Sc3InS6 (space group C2/c), temperature: 900, bands: hse06, carriers: holes, doping: 19 / strained cells' levels (r2SCAN, without spin-orbit coupling) / hole deformation potential: 1.1 eV
Ba$_{2}$GeSe (space group No. 63) / r2SCAN+rVV10 / phonon mean free path at 50% cumulative lattice thermal conductivity at 300 K (BTE, r2SCAN): 27.6 nm / fractional four-phonon contribution to the inverse lifetime of heat-carrying phonons at 300 K from Boltzmann transport theory at the r2SCAN level: 9.1 % / Δκ$_{L}$/κ$_{L}$ from natural to isotopically pure composition (r2SCAN+vdW, 300 K): 1.27 %
Ba$_{2}$W$_{3}$O$_{10}$ (barium tungsten oxide) (space group No. 12) / r2SCAN+rVV10 / density: 8.16 g/cm3 / decomposition energy (negative if stable): 29 meV per atom / crystal binding energy relative to isolated atoms: 6.57 eV atom⁻¹ / electronic DOS g(E$_{F}$): 0.05 per eV per atom
Cs$_{4}$KLiGa$_{2}$F$_{12}$ (space group No. 166) / HSE06 / calculated minimum direct band gap: 8.69 eV / calculated band gap in the presence of spin-orbit coupling: 8.68 eV
Sc2Zn3Ga3 (space group Pmmm) / r2SCAN / total magnetic moment per atom: 0.00 μ_B/atom
MgCN$_{2}$ (space group No. 166) / G0W0@r2SCAN / calculated smallest direct gap from G0W0 with spin-orbit coupling: 7.18 eV / calculated E$_{g}$,dir − E$_{g}$ (G0W0+SOC): 0.42 eV
Mn4Al11 (space group P-1) / r2SCAN+DMFT at 600 K with a fixed double counting / sensitivity of the electrical resistivity to a factor-of-ten decrease in the assumed scattering rate: 7 % / κ$_{e}$(600 K) from paramagnetic DMFT: 3.4 W m-1 K-1
Ba$_{3}$Te$_{2}$O$_{9}$ (space group No. 194) / r2SCAN+rVV10 / highest AO figure of merit for longitudinal acoustic waves: 2.34 10⁻¹⁵ s³/kg / largest Brillouin scattering figure of merit n⁷p²/ρv: 89.5 10⁻⁹ m² s/kg / dn_avg/dP: 5.45 10⁻³ per GPa / largest stress-optical coefficient: 3.70 per TPa